| formula | case | theory | Zr-F distance at the transition state (a bond that the reaction forms) [Å] | N-H distance at the transition state (a bond that the reaction forms) [Å] | scissile F–H bond length in the transition structure [angstrom] |
|---|---|---|---|---|---|
| β-Si3N4(0001) surface with 6.0 NH2 groups and 6.0 NH groups per nm² | etch step (*N)2(*NH)ZrF + HF(g) → (*N)2ZrF2···*NH2 (HF adding across the Zr-N back bond (to *NH); Zr in place of the reacting Si atom; the site also has a dative bond to *NH), lateral cell size: 1.50 nm² | r²SCAN+rVV10 | 2.76 | 2.08 | 0.94 |